RuAuF7 [P2_12_12_1] was studied in r2SCAN+rVV10, where its largest atomic moment equals 1.53 μB, its magnetisation equals 0.00 T and its lead of parallel spins over the best other order equals -20 meV per magnetic atom.